Computed values

Ca2Cu2Ga, (100) film, about 8 Å thick; DFT-PBEsol; lattice constant a: 5.316 Å; lattice constant b: 8.887 Å; mean distance to the nearest neighbour: 2.663 Å; height between the outermost atoms: 6.590 Å
PtNiZr4Ge2Si2 in Cm; PET-OMat-S (machine-learned potential); volume: 17.1 Å³ per atom
SnCdBeSiP4 in I-4; DFT-PBEsol; electron effective mass: 0.29 electron masses
Ni5PdCo in R3m; DFT-PBEsol; density of states within about 0.2 eV of the Fermi level: 1.449 states/eV per atom; spin polarisation near the Fermi level: -74.88 %; largest spin moment on one atom: 1.727 μB
BiF2Cl in Cmcm, (001) surface plane, film thickness 7.2 Å; DFT-HSE06; mean distance to the nearest neighbour: 2.374 Å; distance between the film's outermost nuclei: 6.188 Å; shortest distance between two atoms: 2.304 Å
Bi2Y2Ba2S in I4/mmm, (100) surface plane, film thickness 12.9 Å; HSE12s; calculated band gap: 0.00 eV
ZnCd3S2Te2 in Pmm2, Te_Cd^0 defect (next to 4 S), 32-atom supercell; CAM-B3LYP; calculated widest gap near the Fermi level: 3.474 eV; calculated gap between filled and empty levels: 3.474 eV; net spin moment of the cell: 2 μB; largest spin moment on one atom: 0.782 μB
CrSb3SeS7 in R3m; mBEEF; density of states within about 0.4 eV of the Fermi level: 0.294 states/eV per atom; spin polarisation near the Fermi level: -7.92 %; largest spin moment on one atom: 2.807 μB